Formula; Space group; Method; Remark; Enthalpy of mixing ΔH_mix from the P4/mmm end members Ti3Ru2Cu and Ti3Ru2Rh [meV per atom]
Ti6Ru4CuRh; I4/mmm; optB88-vdW; doubtful: it includes the strain energy of another functional's geometry; -5.610